BaIn2O4 (P2_1/c), neutral V_O, Wyckoff 4e, x = 0.28, y = 0.2, z = 0.82, oxygen-rich growth conditions; r2SCAN; E_f: 3.64 eV
InAlN2 (Pmc2_1), neutral V_N, Wyckoff position 2b (0.5, 0.37, 0.15), in the N-rich limit; r2SCAN; E_f: 2.76 eV
Bi4GeTe7 (P-3m1), neutral V_Te, 2c site (0, 0, 0.22), under Te-rich conditions; r2SCAN+rVV10; E_f: 1.62 eV
Bi2O2(SO4) (C2/c), neutral S vacancy, S-rich; r2SCAN; E_f: 8.03 eV